Crystal	Case	Method	Remark	Result
Al at the (221)[1$\bar{1}$0] Σ9 STGB of fcc Cu	occupying Cu lattice sites, 1.3 solutes per nm²	LAK + Landauer transport	the same calculation in r2SCAN missed its lab check on pure metals' clean boundaries; the solute hardly binds there; the solute's site lies off the boundary plane; may not be converged	specific resistance added to the clean boundary's 0.008 fΩ m²; specific resistance 0.263 fΩ m²; mean electron reflection probability 23.0 %; Landauer conductance per area 0.8757 ×10¹⁵ S/m²
Co occupying Al sites at a symmetric tilt boundary in CsCl-type NiAl (Σ = 5, boundary plane (310), tilt axis [001])	segregant areal density 1.29 nm^-2	LDA + Landauer transport	the same calculation in r2SCAN missed its lab check on pure metals' clean boundaries; the functionals differ widely on the added resistance; what a magnetic solute adds depends strongly on the functional; may not be converged	specific resistance added to the clean boundary's 0.089 fΩ m²; specific resistance 0.639 fΩ m²; mean electron reflection probability 39.2 %; Landauer conductance per area 0.6136 ×10¹⁵ S/m²
carbon at a Σ5 coincidence-site-lattice symmetric tilt boundary in fcc Ir, (210) plane and [001] tilt axis	at interstitial sites, 6.05 atoms nm⁻² of solute	LAK + Landauer transport	the same calculation in r2SCAN missed its lab check on pure metals' clean boundaries; the solute changed the boundary's structure; may not be converged	specific resistance added to the clean boundary's 0.492 fΩ m²; specific resistance 0.976 fΩ m²; mean electron reflection probability 66.4 %; Landauer conductance per area 0.6796 ×10¹⁵ S/m²
W on the Ni site at the (110) twin boundary in MnP-type NiSi	segregant areal density 1.47 nm^-2	r²SCAN + Landauer transport	this method missed its lab check on pure metals' clean boundaries; may not be converged	specific resistance added to the clean boundary's 0.4 fΩ m²; specific resistance 1.57 fΩ m²; mean electron reflection probability 48.8 %; Landauer conductance per area 0.3099 ×10¹⁵ S/m²
Si impurity in a Σ3 [1$\bar{1}$0](112) symmetric tilt boundary of FCC Rh	occupying Rh lattice sites, 2.83 solutes per nm²	PBEsol + Landauer transport	the same calculation in r2SCAN missed its lab check on pure metals' clean boundaries; may not be converged	specific resistance added to the clean boundary's 0.101 fΩ m²; specific resistance 0.486 fΩ m²; mean electron reflection probability 52.8 %; Landauer conductance per area 1.086 ×10¹⁵ S/m²
H-doped Σ7 (321)[$\bar{1}$11] symmetric tilt grain boundary of bcc Mo	at interstitial sites, 2.69 atoms nm⁻² of solute	LAK + Landauer transport	the same calculation in r2SCAN missed its lab check on pure metals' clean boundaries; may not be converged	specific resistance added to the clean boundary's 0.004 fΩ m²; specific resistance 0.806 fΩ m²; mean electron reflection probability 48.0 %; Landauer conductance per area 0.5954 ×10¹⁵ S/m²
hcp-Ru asymmetric 70° (10 $\bar{6}$ $\bar{4}$ 1)/(8 $\bar{6}$ $\bar{2}$ $\bar{9}$) grain boundary with S impurities	lowest arrangement found, 1.99 solute atoms per nm²	PBEsol + Landauer transport	the same calculation in r2SCAN missed its lab check on pure metals' clean boundaries; the solute changed the boundary's structure	specific resistance added to the clean boundary's 0.030 fΩ m²; specific resistance 0.793 fΩ m²; mean electron reflection probability (incident from the (10 -6 -4 1) grain) 52.6 %; mean electron reflection probability (incident from the (8 -6 -2 -9) grain) 58.3 %; Landauer conductance per area 0.6995 ×10¹⁵ S/m²
P-for-Si substitution at the (011) twin boundary of C54-TiSi$_{2}$	solute density 3.53 per nm², axis labels chosen so that a < b < c	r²SCAN + Landauer transport	this method missed its lab check on pure metals' clean boundaries; the solute hardly binds there; the solute's site lies off the boundary plane; may not be converged	specific resistance added to the clean boundary's 0.172 fΩ m²; specific resistance 0.998 fΩ m²; mean electron reflection probability 37.9 %; Landauer conductance per area 0.3798 ×10¹⁵ S/m²
Cl-decorated Σ9 [1$\bar{1}$0] (221) symmetrical tilt GB in CsCl-type RuAl (Cl on Al sites)	segregant areal density 3.75 nm^-2	r²SCAN + Landauer transport	this method missed its lab check on pure metals' clean boundaries; may not be converged	specific resistance added to the clean boundary's 0.754 fΩ m²; specific resistance 1.60 fΩ m²; mean electron reflection probability 68.8 %; Landauer conductance per area 0.4292 ×10¹⁵ S/m²
P substituting for Si at the Σ5 (310)[001] symmetric tilt grain boundary in fluorite CoSi2	1.12 solute atoms per nm²	PBEsol + Landauer transport	the same calculation in r2SCAN missed its lab check on pure metals' clean boundaries; a lower structure may exist; may not be converged	specific resistance added to the clean boundary's 0.080 fΩ m²; specific resistance 2.31 fΩ m²; mean electron reflection probability 65.1 %; Landauer conductance per area 0.2819 ×10¹⁵ S/m²